Calculated properties

DFT (r2SCAN) predicts that a Ga atom (neighbours O at 1.78, 1.82 and 1.85 Å; H at 1.66 Å; nearest metal Zn at 2.75 Å; 1.66 Å from the defect) at an O vacancy holding one H (charge +1; as H on metal; the missing O was bonded to 2 Ga and 1 Zn; nearest metals Ga at 1.8 Å, Ga at 1.9 Å, Zn at 2.6 Å, Zn at 2.9 Å and Ga at 3.3 Å) in non-crystalline Ga-Zn oxide of metal composition Ga:Zn = 1:1 (remark: not checked against measurements; a learned potential made the glass; without the cell's charged background, about 0.2 eV higher per unit of positive charge; with the core hole its sign may differ) has an initial-state ΔBE(Ga 1s) vs. the Ga mean in the defect-free film of -0.01 eV and a Ga 1s binding energy shift in the initial-state approximation, relative to the same atom without the defect of 0.16 eV. DD-r2SCAN predicts that a Pb-on-Zn substitution in cubic zinc selenide (lowest formation energy configuration for each q) (remark: not checked against measurements) has an isotropic elastic dipole in charge state +2 with the Fermi level at the VBM (positive for lattice expansion) of 10.3 eV. LAK on r2SCAN geometries predicts that an O atom (bonded to 3 Ga; 2.92 Å from the defect) at an O vacancy (charge +2; the missing O was bonded to 1 In and 2 Ga; nearest metals Ga at 2.4 Å, In at 2.5 Å, Ga at 2.5 Å, In at 3.1 Å and Ga at 3.6 Å) in non-crystalline In-Ga oxide of metal composition In:Ga = 1:2 (remark: such values missed their lab check; a learned potential made the glass; includes a lasting rearrangement of the glass) has a C_Q (e²qQ/h) of ¹⁷O of 4.24 MHz. TASK on r2SCAN geometries gives cubic BN (F-43m) with Si at 6.25% of the B positions and a dopant density of 5.3 × 10²¹ /cm³ (without spin-orbit coupling, periodic arrangement of neutral dopant atoms, undoped bulk r2SCAN cell dimensions) (remark: not checked against measurements) a carrier group velocity at the Fermi surface divided by that of the pristine host band, corrected for the array's zone folding of 1.04, a Fermi-surface spectral weight of the unfolded band of 95 %, a Si-projected weight of the band at EF of 13 % and a replaced-atom character of the undoped band at the Fermi surface of 4.1 %. scalar-relativistic CCSD(T) gives a neutral Os atom interacting with a neutral Ir atom in vacuum (CM-frame energies, classical scattering off the repulsive wall of the lowest electronic state found) (remark: not checked against measurements) a momentum transfer cross-section σmt at a collision energy of 100 eV of 5.21 Å² and a momentum transfer cross-section σmt at a collision energy of 300 eV of 3.62 Å². DFT (r2SCAN) gives an ordered alloy with Mn substituting for 1 of 8 Ga atoms in gallium arsenide in F4̄3m, no. 216 (cell formula Ga₇MnAs₈, SG F4̄3m, charge 0, shear plane (111), shear direction [112̄], other σij = 0) a normal strain εn across the shear plane at γ = 35.9% of -1.0 %, a normal strain εn across the shear plane at γ = 36.8% of -1.0 % and a normal strain εn across the shear plane at γ = 38.5% of -1.0 %. DFT (r2SCAN) predicts that P diffusion along the Σ3 (111)[1-10] symmetric tilt grain boundary in fcc Rh (remark: this method missed its lab check) has a migration energy of the P–vacancy pair on Rh sites along [11̄0] of 0.67 eV, a migration energy of the P–vacancy pair on Rh sites along [112̄] of 0.67 eV, an Em^[11̄0] (P interstitial/interstitialcy) of 1.46 eV and an Em^[112̄] (P interstitial/interstitialcy) of 1.46 eV. rev-vdW-DF2 predicts that the reaction Al(CH₃CH(CH₂)CH₃)3* → Al(CH₃CH(CH₂)CH₃)2* + CH₃CH(CH₂)CH₃* on Al-terminated Ni₂Al₃(101̄1) (remark: this method missed its lab check) has a forward activation barrier from the adsorbed reactant of 0.03 eV and an Ea,app (from the gas-phase reactant) of -1.45 eV. r2SCAN+rVV10 gives the reaction O-Zr(C5H5)(NMe2)2* + H2 → O-ZrH(C5H5)(NMe2)* + HNMe2 (co-reactant's ligand exchange; following O-H* + ZrCp(NMe2)3 → O-Zr(C5H5)(NMe2)2* + HNMe2; the grafted Zr is bonded to one O of the surface) on α-cristobalite SiO₂(101) with a single-silanol density of 4.9 nm⁻² (simulation cell of area 1.63 nm²) (remark: other bonds change too) a ΔZPE (separated reactants → separated products) of 0.20 eV. HISS predicts that a substitutional Sb dopant paired with a substitutional Te dopant in diamond cubic silicon (total magnetization (μB): 0 for q = +3, 1 for q = +2) (remark: the pair isn't bound at some charges; this method missed its lab check) has a (3+/2+) charge transition level above the VBM of 0.23 eV and a (3+/2+) charge transition level below the CBM of 1.19 eV. DFT (r2SCAN) gives α-Ga2O3 (R-3c) with Ce on 1.56% of the Ga sites (6.5×10²⁰ cm⁻³) (periodic array of neutral dopants, at the undoped r2SCAN lattice, no spin-orbit coupling) (remark: not checked against measurements; dopant states pin the Fermi level, so the carrier count is an estimate) a band velocity relative to the undoped band's (corrected for the array's band folding, conduction band, at the level that 0.5 electrons per dopant would reach) of 0.98, a spectral weight kept by the unfolded band (conduction band, at the level that 0.5 electrons per dopant would reach) of 95 %, a share of the band on Ce (conduction band, at the level that 0.5 electrons per dopant would reach) of 1.2 % and a share of the band on the replaced atom before doping (conduction band, at the level that 0.5 electrons per dopant would reach) of 0.9 %. r2SCAN on HSE06 geometries predicts that a Se-on-O substitution in m-zirconium dioxide (charge +1, spin 1/2, on the O site with 3 Zr at a mean 2.09 Å, about C1 symmetry, nucleus: Zr with 6 O at 2.03 to 2.25 Å and 1 Se at 2.95 Å, 2.95 Å from the atom with the most spin) (remark: this charge is never the stable one; the isotropic part lacks core polarization; in a test radical the isotropic part was over 25% off the all-electron value) has a Zr-91 spin-dipolar hyperfine constant A_dip (A∥ = A_iso + 2A_dip) of -2.87 MHz. DFT (r2SCAN) gives cubic cadmium telluride in F4̄3m, no. 216 (under uniaxial compression along [110], all other stress components relaxed) an E (small strain) of 40 GPa. DFT (PBEsol) predicts that antipolar orthorhombic (Pbca) ZrO2 with N on 1.56% of the anion sites and Cl on 1.56% of the anion sites (unstrained Zr₃₂O₆₂NCl supercell) (remark: not checked against measurements) has an energy relative to the polar orthorhombic Pca2_1 phase of -11.8 meV per formula unit. hybrid DFT (HSE06) gives an O vacancy with added H and F near the interface of SiO2 on Si0.75Ge0.25(001) strained to Si (distance from interface 1 into the Si₀.₇₅Ge₀.₂₅: 0.3 Å) (remark: one site in one model; a metastable level; this method missed its lab check) a +2/+1 trap level above the Si₀.₇₅Ge₀.₂₅ valence band edge of 0.51 eV. hybrid DFT (HSE06) gives a Li-on-Mg substitution paired with a Li-on-Mg substitution in B1 magnesium oxide (charge -1, spin 1/2, about C2v symmetry, nucleus: Li with 5 O at 2.02 to 2.19 Å, part of the defect, 2.33 Å from the atom with the most spin, mean of 2 alike) (remark: HSE06, which gave the structure, may spread the hole too far) an A(⁷Li) principal value (smallest in magnitude) of 0.08 MHz, a ⁷Li A-tensor eigenvalue with the second-largest absolute value of -5.14 MHz and a ⁷Li A-tensor eigenvalue with the largest absolute value of -5.61 MHz.